Calculated properties

Compound & Symmetry & Method & Elastic shear modulus [GPa] & Elastic modulus (E) [GPa] & Negative ratio of transverse to axial strain & Density [g/cm3] & Bulk modulus B [GPa] & Universal elastic anisotropy (A$_{U}$) & measured \\
\hline
Cs2 F6 Mn1 Na1 & C2/m & r²SCAN+U & 18.3 & 47.2 & 0.29 & 4.42 & 37.7 & 0.12 & - \\
Ca2 Ir1 N2 & I4/mmm & DFT-r2SCAN & 55.5 & 139 & 0.25 & 6.21 & 88.6 & 0.51 & - \\
In5 Se8 Zn1 & F-43m & r²SCAN+rVV10 & 15.2 & 42.0 & 0.38 & 5.84 & 60.8 & 2.0 & - \\
Ag1 Al4 La2 Zn3 & P-4m2 & DFT-r2SCAN & 48.6 & 121 & 0.24 & 5.65 & 78.8 & 0.33 & - \\
CaY2Au & Cmcm & DFT-r2SCAN & 13.6 & 36.7 & 0.35 & 5.73 & 40.4 & 3.4 & - \\
Al5 Ni2 Y1 & Immm & DFT-r2SCAN & 68.0 & 169 & 0.24 & 4.39 & 109 & 0.17 & - \\
ScCo2SiB & I4mm & DFT-r2SCAN & 126 & 310 & 0.23 & 5.77 & 189 & 0.22 & - \\
Cs1 Ga1 H1 O10 P3 & P2/c & DFT-r2SCAN & 24.2 & 62.1 & 0.28 & 3.27 & 46.8 & 3.6 & Cs1 Ga1 H1 O10 P3 (orthorhombic): density = 3.302 g/cm³ (calculated from X-ray cell) \\
MnGe2Se4 & R-3m & r²SCAN+rVV10 & 22.6 & 57.6 & 0.27 & 5.62 & 38.9 & 1.9 & - \\
Au1 Pt1 & R-3m & DFT-r2SCAN & 46.8 & 131 & 0.40 & 20 & 210 & 1.4 & - \\
Mn2TaSe6 & C2/m & r²SCAN+rVV10 & 21.9 & 54.8 & 0.25 & 6.44 & 31.8 & 2.5 & - \\
Cu1 Ga2 La1 Pd4 & R-3m & DFT-r2SCAN & 24.9 & 69.7 & 0.40 & 9.23 & 115 & 3.0 & - \\
Br2 Se2 Th1 & C2/m & r²SCAN+rVV10 & 9.4 & 24.0 & 0.28 & 5.66 & 16.1 & 1.5 & - \\
Pd6 Te1 V1 & P4/mmm & DFT-r2SCAN & 45.2 & 124 & 0.37 & 10.8 & 158 & 0.29 & - \\
Al1 Ca2 Rh3 Si4 & P-4m2 & DFT-r2SCAN & 39.3 & 107 & 0.36 & 5.18 & 123 & 0.38 & - \\
Ga1 H5 Sr1 & Pnma & DFT-r2SCAN & 16.6 & 41.3 & 0.25 & 3.06 & 26.7 & 0.28 & - \\